- MgO, point defect Clᵢ, μi = μi(pure element) for every species: rev-vdW-DF2 with HSE06 band edges (remark: a lower state may be missing; the guest may have taken a host atom's site; not checked against measurements) formation energy with the Fermi level at midgap 6.88 eV, thermodynamically stable charge state at EF = E_VBM + Eg/2 1 e
- the gas-phase ligand exchange TiF4 + SiH3N(CH3)2 → Ti(N(CH3)2)F3 + SiH3F: ωB97X-D3(BJ) distance between the Ti and F atoms of the reacting bond in the first reactant 1.74 Å, Mayer bond order of the reacting Ti-F bond in the first reactant 0.98, net charge on the Ti atom in reactant 1 by Hirshfeld partitioning 0.84 e, separation between the Si and N atoms of the second reactant's reacting bond 1.72 Å, Mayer bond index for the Si-N bond that reacts in the second reactant 1.11, Si Hirshfeld charge (reactant 2) 0.34 e
- Cu in place of one Zr atom 4.3 Å below the Si-terminated ZrSi2(021) surface, axes c < a < b, Cu relaxes off the site: BEEF-vdW on rescaled rev-vdW-DF2 geometries (remark: the same calculation in rev-vdW-DF2 missed its lab check on pure metals) substitution energy of Cu for Zr relative to bulk Cu and bulk Zr 4.14 eV, E_seg (vs. equivalent site 4.6 Å deep, negative when this site is preferred) 0.22 eV
- Ir in Fm3̄m, lithium diffusion by exchange with a vacancy, replacing iridium, with an iridium-site vacancy as its partner: RPBE on r2SCAN geometries (remark: not checked against measurements) barrier to long-range 3D migration 2.24 eV, energy of the highest solute–vacancy exchange transition state above the lowest-energy solute–vacancy pair 0.67 eV, vacancy–solute binding energy, positive for attraction -0.08 eV
- Rh in Fm-3m, randomly placed interstitial C atoms, 5.8 per 100 lattice sites: r2SCAN on PBEsol geometries estimated relative weight of Rh states in the Fermi-level PDOS 100 %, estimated relative weight of C states in the Fermi-level PDOS 0.0 %
- the aqueous cleavage of the Si-N bond of Si(NH2)3-N(SiH3)2 (a cluster model of silicon nitride) by water, 3 further explicit waters, in pure water, associative path: PBE0-D3(BJ)/SMD//B3LYP-D4 (remark: this method missed its lab check; probably overstates the barrier, as another protonated group would leave first; ωB97M-V's Si-N barriers are far below those from measured etch rates) Gibbs free energy barrier at 25 °C (largest rise from the reactants or any preceding minimum, including off-path minima) 92.2 kJ mol⁻¹, log10 of the per-bond transition state theory rate in s⁻¹ at 25 °C in pure H2O -3.4
- monoclinic ZrO₂, (F_O + Cl_O) complex, ground-state configuration in each charge state: r²SCAN (remark: the supercell may bias an open shell's anisotropy; not checked against measurements) lowest diagonal component of the elastic dipole tensor in its principal axes, for charge state +1 and a Fermi level at the valence band edge (positive if it swells the crystal) 1.6 eV, intermediate principal value of the elastic dipole tensor (positive = expansive) for charge state +1, Fermi level at the VBM 6.2 eV, P_max(q = +1, EF = E_VBM), largest eigenvalue of the elastic dipole tensor (positive = expansion) 17.5 eV
- breakdown of CHCCCHCC already adsorbed on ruthenium (101̄1) into CCCHCC* and CH*: harmonic transition-state theory on r2SCAN+rVV10//rev-vdW-DF2 (remark: the same calculation in rev-vdW-DF2 missed its lab check on barriers; no saddle, as the path falls straight to the products) log₁₀ of the forward rate constant kf (s⁻¹) at 200 °C 3.2, log₁₀ of the forward rate constant kf (s⁻¹) at 300 °C 4.9, log₁₀ of the forward rate constant kf (s⁻¹) at 400 °C 6.1, log10 of the reverse rate coefficient in s⁻¹ per surface site at 300 °C, for unit coverages of the reacting species -1.8
- amorphous In-Zn oxide (In:Zn = 5:1), In atom (bonded to 6 O; to 5 O without the defect; 2.61 Å from the defect) at interstitial H (charge -1; as a hydroxyl; nearest metals In at 2.5 Å, In at 2.6 Å, In at 2.6 Å, In at 2.7 Å and In at 3.0 Å): r²SCAN (remark: not checked against measurements; a learned potential made the glass; it may ionize in a larger cell; metals trap two of the electrons, and in HSE06 such forms are almost never as stable as charge +1; includes a lasting rearrangement of the glass; without the cell's charged background, about 0.2 eV higher per unit of positive charge; with the core hole its sign may differ) In 1s binding energy shift in the initial-state approximation, relative to the In mean in the pristine film -0.31 eV, initial-state contribution to the In 1s binding energy shift, referenced to the same atom with no defect present -0.35 eV
- breakup of free CF₃CH₂OH⁻ (a cluster of weakly interacting fragments) into the CF₂CH₂OH⁻ anion and neutral F, parent molecule: 2,2,2-trifluoroethanol: ωB97M-V//ωB97X-D3(BJ) (remark: not checked against measurements; the ion is at best metastable) energy of dissociation at 0 K 3.90 eV
- gaseous [AlF3]2, name: aluminium trifluoride dimer: binary-encounter-Bethe (BEB) theory on Hartree-Fock orbitals with an ωB97M-V threshold (remark: not checked against measurements; its ionization threshold is unsure) Maxwellian electron-impact ionization rate coefficient at Te = 2 eV 1e-17 m³/s, Maxwellian electron-impact ionization rate coefficient at Te = 3 eV 2.2e-16 m³/s, Maxwellian electron-impact ionization rate coefficient at Te = 5 eV 3.2e-15 m³/s, Maxwellian electron-impact ionization rate coefficient at Te = 10 eV 3.1e-14 m³/s
- TiN (100), bare, tetrakis(dimethylamido)zirconium adsorbed on a full inhibitor layer of acetic acid (bound by AcOH → C2H3O2* + ½ H2; 5.6 per nm²), less one molecule per cell,, supercell area of 1.78 nm²: r2SCAN+rVV10 (remark: its electronic state is in doubt) d_min(H_molecule–Ti_surface) 2.45 Å, precursor Zr height relative to the top of the undisturbed layer (highest heavy atom) 1.5 Å, net Bader charge of the adsorbed molecule 0.02 e
- gas-phase reaction Co(iPr-amd)2 → Co(iPr-amd)(CH3) + CH3CH(CH3)NCNCH(CH3)CH3, iPr-amd: N,N'-diisopropylacetamidinate: RPBE//PBE0-D3(BJ) (remark: not checked against measurements) heat of reaction, ΔH, at 298 K 148.9 kJ mol⁻¹
- a-InGaZnO₄ at a low density of 5.53 g/cm³, O atom (neighbours In at 2.11 Å (which has 5 O), In at 2.23 Å (6 O), In at 2.25 Å (6 O), In at 2.33 Å (4 O); 3.52 Å from the defect) at an O vacancy (charge +1; the missing O was bonded to 3 In; nearest metals In at 2.1 Å, In at 2.3 Å, In at 2.4 Å, Ga at 3.6 Å and Zn at 3.7 Å): LAK on r2SCAN geometries (remark: not checked against measurements; a learned potential made the glass; this form is never the stable one in HSE06) isotropic component of the ¹⁷O hyperfine tensor -65.0 MHz, ¹⁷O hyperfine tensor eigenvalue closest to zero -57.4 MHz, intermediate-magnitude ¹⁷O A-tensor principal component -57.8 MHz, ¹⁷O hyperfine tensor eigenvalue of greatest magnitude -79.7 MHz
- non-crystalline Si₃N₄, one Ar atom, bottleneck of one cell, ring atoms: 6 Si and 6 N, center to nearest atom of unperturbed glass: 1.08 Å, shortest contact: 2.13 Å for Ar–Si: r2SCAN on r2SCAN+rVV10 geometries (remark: not checked against measurements; a learned potential made the glass; bonds of the glass change) permeation barrier (highest point on the lowest-barrier path through the glass, relative to the free gas) 7.45 eV, Ea for diffusion (highest transition state on the easiest route through the glass vs. the most stable site) 6.16 eV
- FSG (SiOF) with 7 at.% F (modeled as Si₃₆F₈O₆₈), reaction Si-O + HCl → Si-Cl + H-O of one molecule with one Si-O bond, at one 1.59 Å bond picked as typical, with the attacked Si bonded to 1 F and 3 O, and the leaving O to 2 Si at an angle of 153° to the bond: PBE0-D3(BJ) on r2SCAN+rVV10 geometries (remark: the glass is a bond-switching model) computed HOMO–LUMO gap at Γ of the initial molecule-free cell 8.41 eV, computed Γ-point band gap of the supercell in the pre-reaction complex 7.79 eV
- monomeric trimethylaluminum on bare In₀.₅Ga₀.₅As(110), molecularly adsorbed at 0.69 per nm²: rev-vdW-DF2//r2SCAN+rVV10 (remark: the same calculation in r2SCAN+rVV10 missed its lab check; the alloy is an ordered stand-in; counts from the monomer, though the vapour can be largely dimers) binding energy to the surface (negative if bound) -0.97 eV
- Al₂O₃, Al knock-on, corundum lattice, primary knock-on atom with 6 bonds to O, 190-atom simulation cell at 0 K, initial velocity along [1 -0.12 -0.88 -0.05], 38° off the direction of a bond partner, impact parameter 0.8 Å for the Al atom 2.7 Å ahead, one run at a recoil energy of 81 eV: r2SCAN molecular dynamics distance between the recoiling atom and its original site 407.78 fs into the recoil 0.14 Å
- amorphous InGaZnO_x (In/Ga/Zn molar ratio 4/2/3), Ga atom (bonded to 4 O at 1.80 to 1.92 Å), quenched structure 1, no defects: LAK on r2SCAN geometries (remark: such values missed their lab check; a learned potential made the glass) ⁷¹Ga quadrupolar coupling constant C_Q 20.3 MHz
- Al2O3/SiO2 on Si(001), model's 3 O atoms bonded to two Al in the amorphous Al2O3 in a stack: PBEsol on HSE06 geometries (remark: atoms' shifts narrowly missed their lab check; one small model of the interface; includes this model's interface dipole) mean initial-state O 1s chemical shift referenced to the average binding energy in the interior of the amorphous SiO₂ on the upper channel surface -0.80 eV, lowest oxygen 1s binding-energy shift without final-state effects, measured from the mean line position inside the amorphous SiO₂ on the channel's upper surface -1.38 eV, maximum initial-state (IS) O 1s core-level binding-energy shift, with zero at the mean line inside the a-SiO₂ film on the top surface of the channel -0.43 eV
- polar orthorhombic Hf₀.₅Zr₀.₅O₂ with Ce substituting for 12.5% of the cations, (001) film, 0% biaxial strain, Hf₁₄Zr₁₄Ce₄O₆₄ SQS cell, single domain, axis 1 = long axis, axis 3 ∥ P (fluorite reference): GGA-PBEsol (remark: not checked against measurements) piezoelectric coefficient e33 -1.51 C m⁻², piezoelectric coefficient e31 -1.33 C m⁻², piezoelectric coefficient e32 -1.44 C m⁻², piezoelectric coefficient e15 -0.15 C m⁻², piezoelectric coefficient e24 0.72 C m⁻²
- amorphous Si2N2O, one H2O molecule, at one cell's lowest site, centred 2.05 Å from the nearest atom of the undisturbed glass, closest contact O to Si 1.91 Å: PBE0-D3(BJ) on r2SCAN+rVV10 geometries (remark: not checked against measurements; a learned potential made the glass; for the intact gas, which may also react with the glass) solution energy (relative to the free gas, negative if bound) -0.58 eV
- F-covered Si(001)-2×1, reaction H2(g) + F* → H* + HF(g) (exchange with a surface group; the two bonds swap partners) at a surface Si atom, 2.36 nm² cell: transition-state theory on HSE06-D3(BJ)//r2SCAN+rVV10 (remark: not checked against measurements) log10 of the rate in s⁻¹ per unoccupied site for gas-phase reactant at 1 Torr crossing the barrier at 400 °C -10.9, log10 of the rate in s⁻¹ per unoccupied site for gas-phase reactant at 1 Torr crossing the barrier at 600 °C -7.4, log10 of the rate in s⁻¹ per unoccupied site for gas-phase reactant at 1 Torr crossing the barrier at 800 °C -5.3, log10 of the rate in s⁻¹ per unoccupied site for gas-phase reactant at 1 Torr crossing the barrier at 1000 °C -3.7
- HfO2 in Pca21, H on O's site, on the 4a site with 4 Hf + 3 O neighbours at a mean 2.33 Å, with the pure elements as reservoirs: HSE (remark: not checked against measurements) formation energy with the Fermi level at midgap 4.16 eV, thermodynamically stable charge state at EF = E_VBM + Eg/2 1 e, charge-state +1 formation energy (EF at the VB maximum) 1.12 eV, charge-state -1 formation energy (EF at the VB maximum) 11.04 eV
- amorphous InGaZnO_x (In/Ga/Zn molar ratio 1/3/6), O atom (bonded to 1 In, 1 Ga and 2 Zn; 3.47 Å from the defect) at an O vacancy holding one H (charge +1; as H on metal; the missing O was bonded to 2 In, 1 Ga and 1 Zn; nearest metals In at 1.8 Å, Zn at 2.2 Å, Ga at 2.2 Å, In at 2.5 Å and Zn at 3.4 Å): LAK on r2SCAN geometries (remark: such values missed their lab check; a learned potential made the glass; includes a lasting rearrangement of the glass) oxygen-17 quadrupolar coupling C_Q -2.43 MHz
- Nb₂P₅ in Pnma: optB88-vdW//rev-vdW-DF2 (remark: not checked against measurements) ΔEf (from solid Nb and black phosphorus) -0.6 eV/atom
- Cu on Ta's site in amorphous TaB2, mean over sites: RPBE on r2SCAN geometries (remark: not checked against measurements; a learned potential made the glass; some hops end in hardly any well; some hops differ from the host atom's; sites were chosen for an easy hop of the host's atom) ΔEa vs Ta self-diffusion, vacancy hop (barrier difference − binding) -1.45 eV
- the aqueous conversion of [AlCl2(OH)(H2O)3] (octahedral, singlet) to [AlCl2(OH)(H2O)] (tetrahedral, singlet), balanced by liquid water: ωB97M-V/SMD//B3LYP-D4 with no outer waters (remark: not checked against measurements) standard Gibbs energy change (ΔG°, 25 °C) -1.9 kJ mol⁻¹
- wurtzite-phase GaN (0001) layer between two grounded Zr-terminated ZrB₂ (0001) contacts, 8 cation planes thick, AlB2-type ZrB2 strained to fit the film, abrupt single-domain model, at the interface that the polarization points away from: r2SCAN+rVV10 (remark: not checked against measurements) interface distance d from the film's terminal cations to the electrode's first atomic layer 2.50 Å, out-of-plane buckling of the electrode's atomic layer adjacent to the film 0.00 Å, areal Bader charge density of the nearer half of the electrode 7.05 e/nm², avg. Bader charge, outermost film N -1.74 e, furthest extent of the film's nitrogen beyond its last cation layer towards the electrode 0.76 Å
- GaF3(01-12) at its fivefold site, top Ga atom (originally bonded to 5 F) carrying 3 acac (the surface has 3 F fewer), 2.01 nm² cell: r2SCAN+rVV10 (remark: a state may be metastable) Bader charge of the Ga atom 2.19 e, combined Bader charge of the ligands -1.82 e, outward relaxation of the Ga atom 1.31 Å, bond length from the Ga atom to its nearest bonded surface atom 1.88 Å, number of unbroken bonds between the Ga atom and the surface 3
- an isolated pair of neutral K and Lu atoms, lowest electronic state found, relative to the separate atoms: scalar-relativistic ωB97M-V (remark: not checked against measurements) interaction potential at an internuclear distance of 0.3 Å 7807.8 eV, interaction potential at an internuclear distance of 0.35 Å 5202.1 eV, interaction potential at an internuclear distance of 0.4 Å 3586.8 eV, interaction potential at an internuclear distance of 0.45 Å 2510.3 eV, interaction potential at an internuclear distance of 0.5 Å 1789.1 eV, interaction potential at an internuclear distance of 0.6 Å 975.7 eV
- 4H-SiC, (Oᵢ + P_C) complex, 4H polytype, charge -1, on the C site with 4 Si at 1.89 Å, atom: Si with 1 O at 1.65 Å, 3 C at 1.91 to 1.92 Å and 1 P at 2.19 Å, 1.6 Å from the defect: PBEsol ΔSCF on r2SCAN geometries (remark: such values missed their lab check; the frozen core may make Si's shifts 10 to 20% too large) ΔEB(Si 2p) relative to the same site in the perfect lattice -0.76 eV, Si 2p binding energy minus its site-averaged value in the defect-free lattice -0.74 eV